First-principles data

- Nb₃Te₄ (space group P6₃/m): r2SCAN+rVV10 largest principal value of the plasma frequency tensor 2.70 eV, anisotropy ratio of the plasma frequency (max/min) 5.37
- La₂Ru₂I (space group P6₃/mmc): r2SCAN+rVV10 largest principal value of the plasma frequency tensor 2.23 eV, ωp,mid/ωp,min 4.1
- CaSc₃Zn₈ (space group Pmmm): r2SCAN+rVV10 largest principal value of the plasma frequency tensor 5.92 eV, largest minus smallest principal plasma frequency 3.06 eV
- YAlC (space group Cmcm): r2SCAN+rVV10 largest principal value of the plasma frequency tensor 4.66 eV, largest minus smallest principal plasma frequency 2.30 eV
- Sr3Tl2H2 (space group I4/mmm): r2SCAN+rVV10 largest principal value of the plasma frequency tensor 5.35 eV, largest minus smallest principal plasma frequency 3.71 eV
- Ta₂BS₂ (space group R3̄m): r2SCAN+rVV10 largest principal value of the plasma frequency tensor 5.19 eV, in-plane averaged ωp 5.19 eV
- CsAu₂Zn₂ (space group I4/mmm): r2SCAN+rVV10 largest principal value of the plasma frequency tensor 5.08 eV, largest minus smallest principal plasma frequency 0.82 eV
- KRu₂As₂ (space group I4/mmm): r2SCAN+rVV10 largest principal value of the plasma frequency tensor 4.14 eV, largest minus smallest principal plasma frequency 1.98 eV
- SrAgSn (space group P6₃/mmc): r2SCAN+rVV10 largest principal value of the plasma frequency tensor 4.04 eV, largest minus smallest principal plasma frequency 0.18 eV
- Hf₂Al (space group I4/mcm): r2SCAN+rVV10 largest principal value of the plasma frequency tensor 4.67 eV, largest minus smallest principal plasma frequency 1.66 eV
- PtBe (space group Pm3̄m): r2SCAN+rVV10 largest principal value of the plasma frequency tensor 6.87 eV, largest minus smallest principal plasma frequency 0.00 eV
- Li₃PtH₃ (space group P4/mmm): DFT (r2SCAN) largest principal value of the plasma frequency tensor 4.45 eV, root-mean-square band velocity at EF 7.86 10⁵ m/s, ρλ 31.6 10⁻¹⁶ Ω m², best-axis ρλ product 21.2 10⁻¹⁶ Ω m², majority-minus-minority spin polarisation of the current 0.0 %
- ordered Sr₀.₅Ca₀.₅Ga₃ (space group Imma): r2SCAN+rVV10 largest principal value of the plasma frequency tensor 4.57 eV, largest minus smallest principal plasma frequency 3.40 eV
- h-ZrRuP (space group P6̄2m): r2SCAN+rVV10 largest principal value of the plasma frequency tensor 4.24 eV, largest minus smallest principal plasma frequency 2.23 eV
- YZn₁₂ (space group I4/mmm): r2SCAN+rVV10 largest principal value of the plasma frequency tensor 7.16 eV, largest minus smallest principal plasma frequency 2.02 eV
- Ni2TaTe2 (space group C2/m): r2SCAN+rVV10 largest principal value of the plasma frequency tensor 3.67 eV, in-plane averaged ωp 3.06 eV
- Lu₂Ir₂Ga (space group Immm): r2SCAN+rVV10 largest principal value of the plasma frequency tensor 5.42 eV, largest minus smallest principal plasma frequency 2.45 eV
- Li₅Pt₂ (space group P4/mbm): r2SCAN+rVV10 largest principal value of the plasma frequency tensor 8.15 eV, largest minus smallest principal plasma frequency 4.85 eV
- Ti₂In₁₂N (space group P3̄m1): r2SCAN+rVV10 largest principal value of the plasma frequency tensor 7.06 eV, largest minus smallest principal plasma frequency 4.01 eV
- BaRh₂Ga₂ (space group I4/mmm): r2SCAN+rVV10 largest principal value of the plasma frequency tensor 2.81 eV, largest minus smallest principal plasma frequency 0.13 eV
- TaWTe (space group P4/nmm): r2SCAN+rVV10 largest principal value of the plasma frequency tensor 4.56 eV, in-plane averaged ωp 4.56 eV
- La₂H₃ (space group P3̄m1): r2SCAN+rVV10 largest principal value of the plasma frequency tensor 3.17 eV, largest minus smallest principal plasma frequency 0.40 eV
- ErCoSi₂ (space group Cmcm): r2SCAN+rVV10 largest principal value of the plasma frequency tensor 5.94 eV, largest minus smallest principal plasma frequency 3.18 eV
- Lu₂Ir₂Al (space group Immm): r2SCAN+rVV10 largest principal value of the plasma frequency tensor 5.43 eV, largest minus smallest principal plasma frequency 2.59 eV
- HfCuSi₂ (space group P4/nmm): r2SCAN+rVV10 largest principal value of the plasma frequency tensor 4.84 eV, largest minus smallest principal plasma frequency 1.10 eV
- YTl₂O (space group P4/nmm): r2SCAN+rVV10 largest principal value of the plasma frequency tensor 6.91 eV, largest minus smallest principal plasma frequency 5.85 eV
- Lu₂Ni₂Pb (space group Cmmm): r2SCAN+rVV10 largest principal value of the plasma frequency tensor 5.34 eV, largest minus smallest principal plasma frequency 3.22 eV
- Pt2SbTe2 (space group P63/mmc): r2SCAN+rVV10 largest principal value of the plasma frequency tensor 3.82 eV, in-plane averaged ωp 3.82 eV
- Y₂Ga₂I (space group P6₃/mmc): r2SCAN+rVV10 largest principal value of the plasma frequency tensor 3.55 eV, ωp,mid/ωp,min 2.4
- Nb₄CoP (space group P4/mcc): r2SCAN+rVV10 largest principal value of the plasma frequency tensor 2.57 eV, largest minus smallest principal plasma frequency 0.29 eV
- Nb4C2PCl2 (space group R3m): r2SCAN+rVV10 largest principal value of the plasma frequency tensor 4.90 eV, largest minus smallest principal plasma frequency 4.18 eV
- Pr₃Pt₂ (space group R3̄): r2SCAN+rVV10 largest principal value of the plasma frequency tensor 2.11 eV, largest minus smallest principal plasma frequency 0.00 eV